Simulation summary

Formula  Functional  Average Bader volume of Rh [Å^3]  Average Bader volume of O [Å^3]
rutile-type RhO₂  DFT (r2SCAN)  10.7  10.2